[PBEsol ΔSCF on r2SCAN+rVV10 geometries] hydroxylated m-HfO2(-111) slab with 2.3 singly coordinated and 2.3 bridge-bonded OH groups per nm² of surface, Br atom (bonded to Hf) of intact adsorbed HfBr4, coverage 0.76 per nm² (remark: its lab check passed, but had no case like this; at best metastable, as a reacted form is lower; a bond of the surface opens): core-level Br 3d5/2 binding energy (from the vacuum level of the adsorbate-free surface, calibrated to one measured line) = 73.61 eV
[r2SCAN+rVV10] layered hexagonal (held flat) GaN with Sc on 33.3% of the cation sites, clamped to the wurtzite phase's (0001) plane at -1% biaxial strain, one quasi-random Ga32Sc16N48 cell: mean Bader charge of Ga = 1.68 e, mean Bader charge of Sc = 1.87 e, mean Bader charge of N = -1.74 e